Simulation summary

Sc3ZrCu2 (P4/mmm) by r²SCAN -> free-carrier plasma frequency 3.24 eV, rms band velocity at the Fermi level 3.18 ×10⁵ m/s, ρ·λ 15.9 ×10⁻¹⁶ Ω m², lowest plasma frequency ω_p 2.72 eV, largest intraband plasma frequency 3.48 eV, product of resistivity and electron mean free path along the most favourable axis 14.1 ×10⁻¹⁶ Ω m²